{"formula": "gas-phase reaction MoO2(acac)2 + Si(NH2)3 → MoO(acac)2 + Si(O)(NH2)3", "case": "second reactant: a molecular model of a K centre, which is a threefold Si with an unpaired electron; surface modeled: silicon nitride; acac: acetylacetonate", "xc": "PBE0-D3(BJ)//ωB97X-D3(BJ)", "remark": "not checked against measurements; the pair has a much lower bound form, so the molecule may stay on the site instead", "reaction enthalpy at 298 K [kJ/mol]": 25.5}
{"formula": "GaN(11̄00) with an overlayer of SiO₂", "case": "O atom (bonded to 1 H at 0.97 Å, 1 Si at 1.71 Å and 1 Ga at 2.00 Å; 1.7 Å from the defect's centre; 0.9 Å into the amorphous SiO2 from the interface) at a Ga dangling bond (backed by three N) with added H (charge +2; 0.3 Å into the amorphous SiO2 from the interface) in a stack", "xc": "HSE06 ΔSCF", "remark": "atoms' shifts narrowly missed their lab check; one small model of the interface; the passivant doesn't stay bonded at the defect; a bond of the stack has broken; the defect has rebonded away from its first site", "core-level O 1s binding-energy shift (relative to the mean line inside the amorphous SiO2 without the defect) [eV]": 3.17}
{"formula": "K_i in amorphous Ta₇₅Si₂₅", "case": "relaxed from the largest voids, mean over sites", "xc": "r²SCAN", "remark": "this method missed its lab check; a learned potential made the glass; single hops understate the barrier to diffusion", "barrier of the easiest single hop [eV]": 1.68, "solution energy at the easiest hop's saddle (against bulk K) [eV]": 7.99}
{"formula": "loss of one H atom from adsorbed Mo(CH₂CHCHCH₂)₃ to the Mo(110) surface, leaving Mo(CH₂CHCHCH₂)₂(CH₂CHCCH₂)* and H*, at an oxygen precoverage of 11.4 atoms per nm²", "case": "1.75 nm² cell", "xc": "rev-vdW-DF2", "remark": "the layer has a lower arrangement that the search missed; the barrier may be far too high, as the path may not begin at the reactant's lowest pose; the layer rearranges into a higher form than its reference, and a lower one may exist", "C-H distance in the transition state (breaking bond) [Å]": 1.71, "magnitude of the transition state's imaginary frequency (rigid slab) [cm-1]": 809, "net Bader charge on the adsorbate in the transition state [e]": -0.41, "zero-point correction to the forward barrier [eV]": -0.19}
{"formula": "adsorbed cyclopentadiene (C5H6) on Rh(100)", "xc": "optB88-vdW//rev-vdW-DF2", "remark": "the same calculation in rev-vdW-DF2 missed its lab check on binding energies", "harmonic free energy of adsorption at 10 Pa (200 °C) [eV]": -1.21, "harmonic free energy of adsorption at 10 Pa (300 °C) [eV]": -0.93, "harmonic free energy of adsorption at 10 Pa (400 °C) [eV]": -0.65}
{"formula": "hydroxyl-terminated α-Al₂O₃(0001) (15.3 μ-OH/nm²)", "case": "band of the O-H stretch of hydrogen-bonded OH bonded to two Al and Zn (the lower in wavenumber of 2 such; one mode per cell) at the reacting site after the step O-SiMe3* + ZnEt2 → O-ZnEt* + SiMe3Et (earlier: SiMe3(NMe2) binds at O-H and loses NMe2 as HNMe2), 1.4 nm² cell", "xc": "rev-vdW-DF2", "remark": "the product may have lower forms", "mean length of the stretching bonds [Å]": 0.989}
{"formula": "diamond cubic Si", "sg": "Fd-3m", "case": "S on Si's site next to S on Si's site, in its lowest form at each charge", "xc": "HSE06", "lowest principal value of the elastic dipole (positive if it expands the crystal) (charge +1, Fermi level at the valence band top) [eV]": -4.8, "middle principal value of the elastic dipole (positive if it expands the crystal) (charge +1, Fermi level at the valence band top) [eV]": -4.8, "highest principal value of the elastic dipole (positive if it expands the crystal) (charge +1, Fermi level at the valence band top) [eV]": 8.7}
{"formula": "surface reaction W(CH₃)₂(CH)_ads → W(CH₃)(CH)_ads + CH₃_ads over W(110)", "xc": "optB88-vdW//rev-vdW-DF2", "remark": "the same calculation in rev-vdW-DF2 missed its lab check; an earlier saddle may be higher", "activation barrier from the adsorbed reactant [eV]": 0.56}
{"formula": "hafnium carbide", "sg": "Fm3̄m, No. 225", "case": "vacancy-assisted titanium migration, on Hf's site, paired with a vacancy of Hf", "xc": "optB86b-vdW on r²SCAN geometries", "remark": "not checked against measurements; a lower path may be missing; activation energies built on it missed their lab check", "migration barrier (in all three dimensions) [eV]": 5.64, "top of the highest hop in which the guest moves (above the lowest guest-vacancy pair) [eV]": 5.64}
{"formula": "a-InGaZnO₄ with OH coverage of 6.9 nm⁻²", "case": "Cl atom (in ClHInO; bonded to In; accepting an H bond from O) of the adsorbed product of the step O-InCl2* + H2O → O-InCl(OH)* + HCl (earlier: InCl3 monomer binds at O-H and loses Cl as HCl), coverage 0.86 per nm²", "xc": "r²SCAN+rVV10", "remark": "one small patch, and a learned potential made the glass; the surface is metastable, as it has a lower form; the product may have lower forms", "bond length Cl-In [Å]": 2.37, "hydrogen-bond length from H to its acceptor (accepted from O) [Å]": 2.41, "height above the adsorbate-free surface's top heavy atom [Å]": 1.2}
{"formula": "monoclinic ZrO2", "sg": "P21/c", "case": "Se on O's site, on the O site with 3 Zr neighbours at a mean 2.09 Å, net spin 0 μB at charge +4 and 1 μB at charge +3, in a metastable form at charge +4", "xc": "HISS", "remark": "it has rearranged away from the named sites; one charge is never the lowest (negative U); such values missed their lab check", "vertical emission energy if radiative (electron capture at charge +4) [eV]": 1.74, "vertical photoionization energy (electron release from charge +3) [eV]": 5.81}
{"formula": "bare (001) surface of monoclinic HfO₂", "case": "C atom (bonded to 3 H and N; one of 2 alike) of intact adsorbed HNMe2, coverage 0.95 per nm²", "xc": "PBEsol ΔSCF on r²SCAN+rVV10 geometries", "remark": "not checked against measurements; the surface is metastable, as it has a lower form", "core-level C 1s binding-energy shift (relative to C bonded to 3 H and N in gaseous HNMe2) [eV]": 0.06}
{"formula": "gaseous Hf(allyl)(NMe2)2", "case": "name: (allyl)bis(dimethylamido)hafnium", "xc": "ωB97M-V//ωB97X-D3(BJ)", "remark": "not checked against measurements", "adiabatic ionization energy [eV]": 5.35}
{"formula": "zirconium", "sg": "P6₃/mmc, No. 194", "case": "interstitial zinc diffusion", "xc": "RPBE on r²SCAN geometries", "remark": "the same calculation in r2SCAN missed its lab check; a lower path may be missing", "energy of the highest saddle above the substitutional guest [eV]": 2.20}
{"formula": "Si2N2O", "sg": "Cmc21", "case": "Sc on Si's site, charge 0, spin 1/2, about C1 symmetry, nucleus: N with 2 Si at 1.66 to 1.68 Å and 1 Sc at 1.99 Å, 3.04 Å from the atom with the most spin", "xc": "r²SCAN on HSE06 geometries", "quadrupole coupling eQVzz/h of ¹⁴N [MHz]": 1.19, "net spin on the atom (in its Voronoi cell) [electrons]": 0.060}
{"formula": "hexagonal La2O3", "sg": "P-3m1", "case": "Hf on La's site next to Hf on La's site, charge +1, spin 1/2, about C1 symmetry, nucleus: O with 1 Hf at 2.05 Å and 3 La at 2.39 to 2.46 Å, 2.05 Å from the atom with the most spin, mean of 2 alike", "xc": "PBEsol on HSE06 geometries", "remark": "this charge is never the stable one", "isotropic ¹⁷O hyperfine coupling a [MHz]": -1.59, "axial ¹⁷O hyperfine coupling b (A∥ = a + 2b) [MHz]": -3.56, "net spin on the atom (in its Voronoi cell) [electrons]": 0.058}
{"formula": "H interstitial in amorphous Ga-Zn-O (Ga:Zn = 5:1)", "case": "174-atom sample no. 4", "xc": "HSE06 (relaxed in HSE06) + transition-state theory with r²SCAN prefactors", "remark": "a learned potential made the glass; the activation energy is too high, to judge by measurements", "log10 of the diffusivity's Arrhenius prefactor in cm²/s (charge +1, 100 to 400 °C)": -1.0}
{"formula": "HfZrO4", "sg": "Pc", "case": "La on Hf's site next to Y on Hf's site, an ordered alloy, in its lowest form at each charge", "xc": "r²SCAN", "remark": "the pair may not be bound; its two charges lie on unlike sites or axes; not checked against measurements", "transition level above valence band (0/-2) [eV]": 0.36, "pressure coefficient of the transition level's height above the valence band (0/-2) [meV/GPa]": 9, "pressure coefficient of the transition level's depth below the conduction band (0/-2) [meV/GPa]": 4}
{"formula": "BAs", "sg": "F-43m", "case": "interstitial O at the B core of the 30° Shockley partial, Burgers vector 1/6⟨112⟩, line along ⟨110⟩, glide plane (111), core structure: glide set, with its core atoms paired along the line, one defect per 13.5 Å of line", "xc": "r²SCAN", "remark": "this method missed its lab check in Si", "binding energy to the dislocation (positive if they attract, Fermi level 0.11 eV above the valence band) [eV]": 2.24, "binding energy to the dislocation (positive if they attract, Fermi level 0.7 eV above the valence band) [eV]": 2.24}
{"formula": "bare GaAs(110)", "case": "etch step *GaCl2 + HCl(g) → *GaCl2-Cl + H (on 1 As), where Cl is shared with Ga (HCl splitting its H-Cl bond; once the site has reacted with 2 HCl), 1.35 nm² cell", "xc": "transition-state theory on r²SCAN+rVV10", "remark": "not checked against measurements; the molecule first splits at other atoms", "log10 of the rate of crossing the barrier in s⁻¹ (from the gas at 1 Torr, per free site, 250 °C)": 3.9, "log10 of the rate of crossing the barrier in s⁻¹ (from the gas at 1 Torr, per free site, 600 °C)": 3.5, "log10 of the rate constant of crossing the barrier in s⁻¹ (from an intermediate, 25 °C)": -5.0, "log10 of the rate constant of crossing the barrier in s⁻¹ (from an intermediate, 250 °C)": 2.7, "log10 of the rate constant of crossing the barrier in s⁻¹ (from an intermediate, 600 °C)": 6.8}
{"formula": "wurtzite AlN with Mg on 16.7% of the cation sites and Zr on 16.7% of the cation sites", "case": "(0001) film at +1% biaxial strain, one quasi-random Al32Mg8Zr8N48 cell, lowest unconstrained path found for polarization reversal in 48 formula units", "xc": "LDA", "remark": "not checked against measurements", "switching barrier [meV per formula unit]": 54.7}
{"formula": "NH₃* + Cl* ⟶ NH₂* + HCl* on the mixed Sc-Si termination of ScSi(010) with axes c < a < b", "xc": "r²SCAN+rVV10//rev-vdW-DF2", "remark": "the same calculation in rev-vdW-DF2 missed its lab check; freeing the products takes more than this barrier; the path's real top is probably higher; only an estimate, as no saddle converged; a reactant or product has no intact minimum", "activation barrier from the separately adsorbed reactants [eV]": 1.91}
{"formula": "Mo atom adsorbed on Si-terminated MoSi₂(101) (C11b phase)", "case": "ideal cut, lowest-energy termination", "xc": "PBEsol", "remark": "the same calculation in r2SCAN missed its lab check on pure metals' adatoms; this ideal face wouldn't be stable in equilibrium; may not be converged with the cell's size", "activation energy of diffusion, formation plus migration (along [010], stoichiometric crystal at 300 °C) [eV]": 3.00}
{"formula": "bare Ru(0001)", "case": "C atom (in C14H18Ru; bonded to 2 H and 2 C; one of 2 alike) of reacted Ru(EtCp)2 (rearranged), coverage 0.99 per nm²", "xc": "r²SCAN ΔSCF on r²SCAN+rVV10 geometries", "remark": "not checked against measurements; other products may be lower", "initial-state part of the C 1s shift (relative to C bonded to 2 H and 2 C in gaseous Ru(EtCp)2, after adding the adsorbate-free surface's work function) [eV]": 1.61}